indium zinc oxide (amorphous, 1 In per 1 Zn), O atom (bonded to 3 In; 2.88 Å from the defect) at interstitial H (charge -1; as H on metal; nearest metals Zn at 1.6 Å, In at 2.1 Å, In at 2.3 Å, Zn at 2.6 Å and Zn at 3.1 Å); DFT-r2SCAN (remark: not checked against measurements; a learned potential made the glass; usually not the lowest form at this charge; includes a lasting rearrangement of the glass; without the cell's charged background, about 0.2 eV higher per unit of positive charge; with the core hole its sign may differ); initial-state ΔBE(O 1s) vs. the O mean in the defect-free film -0.22 eV; defect-induced initial-state shift in the O 1s binding energy of the same atom -0.01 eV